{"compound": "Cu-for-Al substitution at the Al3Sc(111)‖w-AlN(000-1) (N-terminated) coincidence interface", "system": "on the most open Al position, 1 solute per 1.16 nm², 4:13 surface-cell ratio, 13.9° in-plane rotation, AlN under 3.2% and 3.2% strain", "method": "DFT-r2SCAN", "remark": "not checked against measurements; an idealized interface, with no sites tried inside the AlN", "segregation energy relative to a substitutional site in bulk Al3Sc (negative = favorable segregation) [eV]": 0.22}
{"compound": "O-atom transfer CuI(g) + N2O(g) → CuOI(g) + N2(g)", "method": "CCSD(T)//ωB97X-D3(BJ)", "remark": "the same calculation in ωB97M-V missed its lab check on transition metals' reaction enthalpies; a large T1 diagnostic", "ΔHr(T = 298 K) [kJ/mol]": -28.6}